DFT results

formula & symmetry & system & theory & result \\
\hline
Rb₂NaCrF₅ & P4/mmm, #123 & - & HSE06 & largest atomic moment 2.90 μB; magnetisation 0.00 T; lead of parallel spins over the best other order -29 meV per magnetic atom \\
MnFeF5 & C2221 & - & r2SCAN+U & volume 12.4 Å³ per atom \\
Mn7ThO12 & P1 & - & r2SCAN & largest atomic moment 4.05 μB; magnetisation 0.16 T; lead of parallel spins over the best other order -38 meV per magnetic atom \\
TlAuBr2 & I4/mcm & - & r2SCAN+rVV10 & density 7.69 g/cm³; energy above competing phases 50 meV/atom; cohesive energy 2.80 eV/atom \\
Cs₂AuBi & Pmma, #51 & - & HSE06 & theoretical band gap 0.54 eV \\
Tl₆Ca₂O₅ & C2/m, #12 & - & r2SCAN+rVV10 & volume 19.6 Å³ per atom \\
AgCrSe2 & Fd-3m & transition: Curie & r2SCAN fit to orders, mean field & mean-field Curie temperature by the fit to orders 216 K \\
LaCuGa₂ & Cmcm, #63 & - & r2SCAN+rVV10 & net moment 0.00 μB per atom \\